Task: estimate the r2SCAN+rVV10 result for the ligand transfer F* + Al(CH3)3 → CH3* + AlF(CH3)2, which hands CH3 to a top Hf atom (originally bonded to 6 F; already with 2 CH3 in place of as many F) on HfF₄ surface with (100) orientation (cell area 1.52 nm²) (remark: the saddle covers only part of the step; the saddle may be that of another motion).
Answer: r(C-Hf) at the TS, bond formed 2.27 Å, r(Al-F) at the TS, bond formed 2.94 Å, Al-C separation at the saddle point (bond broken in the reaction) 3.50 Å and lower-bound estimate of the imaginary harmonic frequency at the transition state 79 cm^-1